Calculated properties

[r²SCAN] amorphous In-Ga-Zn-O (In:Ga:Zn = 4:1:1), In atom (bonded to 5 O; 2.63 Å from the defect) at an O vacancy (charge +2; the missing O was bonded to 3 In and 1 Ga; nearest metals Ga at 2.3 Å, In at 2.6 Å, In at 2.6 Å, In at 2.6 Å and Zn at 2.7 Å) (remark: such values missed their lab check, which had only other elements; a learned potential made the glass): quadrupole coupling C_Q of ¹¹⁵In = 267 MHz, field-gradient asymmetry η = 0.60
[ωB97M-V/SMD//B3LYP-D4] first transition state in the aqueous cleavage of the Hf-O bond of HfF3-OSi(OH)3 (a cluster model of a silicate of Hf) by H3PO4, 3 further explicit waters, etchant at 1 mol/L, a path on which the metal first binds the new group; at this point: Hf-O forms: Hf-O Wiberg bond order (bond to the leaving group) = 0.70, intrinsic atomic orbital charge on the central Hf = 1.88 e, intrinsic atomic orbital charge on the leaving O = -0.98 e, Hf-O Wiberg bond order (forming bond) = 0.04
[B3LYP-D4/C-PCM] first TS of aqueous Si-O scission in SiF3-OSiH3 (SiO2 cluster model) by H2O2, its O-O bond preserved, 3 further explicit waters, etchant at 1 mol/L, associative path; at this point: Si-O forms: Si-O distance (bond to the leaving group) = 1.597 Å, magnitude of the imaginary frequency = 140 cm-1, Si-O distance (forming bond) = 2.256 Å, angle between the forming bond and the bond to the leaving group = 84 degrees
[optB86b-vdW] bilayer of MoSiGeN4 (N-Ge-N-Mo-N-Si-N from the bottom) on MoSiGeN4 (N-Si-N-Mo-N-Ge-N from the bottom) in AbBcBbA BaAcAaB stacking, stacking order: bottom → top, anions: uppercase (remark: not checked against measurements): valence band maximum relative to the vacuum above = -5.245 eV, conduction band minimum relative to the vacuum above = -4.015 eV